First-principles data

orthorhombic Ca4N2S [Cmcm, no. 63] | r2SCAN | conduction-band effective mass along b: 0.50 m₀ | electron effective mass along a: 0.52 m₀ | effective mass of electrons along the crystallographic c axis: 0.60 m₀
orthorhombic ScZn4Ga2 [Cmmm, no. 65] | r2SCAN | scandium 3d occupation number per atom: 2.0 | centre of gravity of the occupied Sc 3d states with respect to the Fermi energy: -1.90 eV | zinc 3d occupation number per atom: 10 | centre of gravity of the occupied Zn 3d states with respect to the Fermi energy: -8.02 eV | gallium 4s occupation number per atom: 1.3 | centre of gravity of the occupied Ga 4s states with respect to the Fermi energy: -7.39 eV
monoclinic KAgS2 [C2/c, no. 15] | r2SCAN+rVV10 | closest S–S contact distance: 2.13 Å | Ag–S nearest-neighbor distance: 2.37 Å | K–S nearest-neighbor distance: 3.13 Å
Cs2PtAs [Amm2] | r2SCAN+rVV10 | mean Bader atomic volume of cesium: 37.4 Å³ | mean Bader atomic volume of platinum: 31.1 Å³ | mean Bader atomic volume of arsenic: 34.6 Å³